Formula; Space group; Case; Theory; Remark; Surface energy [J/m2]
NbTaSb2(100) surface; Imm2, No. 44; 9.2-Å-thick slab; MS2; doubtful: it includes the strain energy of another functional's geometry; 2.02